Calculated properties

bare TiN(100) versus amorphous SiO2 with 4.1 OH per nm², initial uptake of tricarbonyl(trimethylenemethane)ruthenium after the inhibitor methanethiol (100 Pa; a layer with a one-molecule gap in each cell wherever it stays), precursor at 10 Pa; transition-state theory on optB88-vdW//r2SCAN+rVV10 (no better than guessing on published processes) (remark: r2SCAN+rVV10 missed its lab check on sticking probabilities; first steps on ideal surfaces, not a film's selectivity; one patch of a glass that a learned potential made; the limits are for a further step that takes 1 s or no time; the reference surface relaxed to a lower form; the slab has a lower form; this approach missed its lab check on selectivity; uptake on TiN(100) is rough); lower limit of log10 of the uptake rate on TiN(100) over that on SiO2 at 250 °C -14.6; lower limit of log10 of the uptake rate on TiN(100) over that on SiO2 at 350 °C -12.3; upper end of the estimated range of log10 of the TiN(100)-to-SiO2 uptake rate ratio at 250 °C -12.3; upper end of the estimated range of log10 of the TiN(100)-to-SiO2 uptake rate ratio at 350 °C -8.4